First-principles data

We ran GGA-PBE on a sheet of ZrMo2O8 and found that its electron affinity is 5.57 eV.

We ran SCAN on an atomically thin sheet of ZrS2 (+1.5% uniaxial strain along the shortest lattice vector) and found that its electron affinity is 5.25 eV.

We ran GGA-PBEsol on a sheet of Sb2Te3 (+0.8% uniaxial strain along a shortest lattice vector) and found that its electron affinity is 4.32 eV.

We ran GGA-PBEsol on an atomically thin sheet of ordered SnS1.25Se0.75 (under an in-plane biaxial strain of +4.8%) (remark: doubtful) and found that its electron affinity is 5.40 eV.